Calculated properties

Y2Pt4In3Ge (space group P-4m2) by r²SCAN => Re εr at 633 nm wavelength -7.2, imaginary part of the dielectric constant at a wavelength of 633 nm 17
Tl5Mg3Br12 (space group P-62m, hexagonal) by r2SCAN+rVV10 => Re εr at 633 nm wavelength 3.7, imaginary part of the dielectric constant at a wavelength of 633 nm 0.19
La3Pd4Ga4 (space group Immm, orthorhombic) by r²SCAN => Re εr at 633 nm wavelength -4.6, imaginary part of the dielectric constant at a wavelength of 633 nm 9.5
Ti5In2Sb (space group I4/mmm, tetragonal) by r²SCAN => Re εr at 633 nm wavelength -2.1, imaginary part of the dielectric constant at a wavelength of 633 nm 23
Ti2NbMn (space group P4/mmm, tetragonal) by r²SCAN => Re εr at 633 nm wavelength 4.4, imaginary part of the dielectric constant at a wavelength of 633 nm 28
Ni8Ge2Sb (space group C2/m, monoclinic) by r²SCAN => Re εr at 633 nm wavelength -3.7, imaginary part of the dielectric constant at a wavelength of 633 nm 16
NbRuSn (space group P-62m, hexagonal) by r²SCAN => Re εr at 633 nm wavelength 18, imaginary part of the dielectric constant at a wavelength of 633 nm 30
Hf2Be2Tl (space group Cmmm, orthorhombic) by r²SCAN => Re εr at 633 nm wavelength 3.9, imaginary part of the dielectric constant at a wavelength of 633 nm 18
Mg5IrPd4 (space group P4/mmm, tetragonal) by r²SCAN => Re εr at 633 nm wavelength -10, imaginary part of the dielectric constant at a wavelength of 633 nm 11
MgCu9In2 (space group R-3m, rhombohedral) by r²SCAN => Re εr at 633 nm wavelength -13, imaginary part of the dielectric constant at a wavelength of 633 nm 14
Ca3Al2Ge2 (space group C2/m) by r²SCAN => Re εr at 633 nm wavelength 2.9, imaginary part of the dielectric constant at a wavelength of 633 nm 15
Y2PtAs2 (space group P63mc, hexagonal) by r²SCAN => Re εr at 633 nm wavelength 5.2, imaginary part of the dielectric constant at a wavelength of 633 nm 14
Cr2Mn2Fe2GeSi (space group P-4m2, tetragonal) by r²SCAN => Re εr at 633 nm wavelength -1.5, imaginary part of the dielectric constant at a wavelength of 633 nm 30
ZrSi2 (zirconium disilicide) (space group Pnma, orthorhombic) by r²SCAN => Re εr at 633 nm wavelength 6.5, imaginary part of the dielectric constant at a wavelength of 633 nm 24
MoSi (space group Pnma, orthorhombic) by r²SCAN => Re εr at 633 nm wavelength 4.6, imaginary part of the dielectric constant at a wavelength of 633 nm 24
Sc2ZrRh5Ge2 (space group P4/mbm, tetragonal) by r²SCAN => Re εr at 633 nm wavelength 4.1, imaginary part of the dielectric constant at a wavelength of 633 nm 17